Computed values

Formula; Case; Functional; Bond length from Sc to the ligand's carboxyl O [Å]; Bond length from Sc to the ligand's amine N [Å]; Bond length from Sc to hydroxide [Å]; Shortest bond length from Sc to water [Å]; Longest bond length from Sc to water [Å]
[Sc(C2H4NO2)(OH)(H2O)4]+ in aqueous media; "pentagonal bipyramidal, singlet, ligand bound by 1 amine N and 1 carboxyl O; ligand, in any protonation state: glycinate"; B3LYP-D4/C-PCM with no outer waters; 2.132; 2.333; 1.939; 2.251; 2.326